First-principles data

When a gain peak (mostly the umbrella of CH3 bonded to Si) in the infrared difference spectrum (after less before, reacting groups only, field normal to the surface, 20 cm-1 line width) of the step SiH3CH3(g) → SiH2CH3* + H* (at an adatom and the nearest rest atom (bare Si and bare Si)) on clean Si(111)-2×2 with adatoms (A_cell = 1.5 nm²) is calculated with r2SCAN+rVV10 (remark: not checked against measurements; this method's intensities are noisy on Si and Ge, and weak ones by twofold or more; the product may have lower forms), the infrared intensity gained (per cell, as that of one line of the same height) is 1.0 km/mol. When Al(C2H5)3 adsorbed on IrAl(110) exposing both Al and Ir atoms is calculated with detailed balance with unit sticking on r2SCAN+rVV10//rev-vdW-DF2 (remark: the same calculation in rev-vdW-DF2 missed its lab check on binding energies; a bond is so stretched that an adsorbate may be little more than its pieces; some starts fell apart, so it may be short-lived), the log10 of the desorption rate constant in s⁻¹ (200 °C) is -5.4, the log10 of the desorption rate constant in s⁻¹ (300 °C) is -1.2 and the log10 of the desorption rate constant in s⁻¹ (400 °C) is 1.7.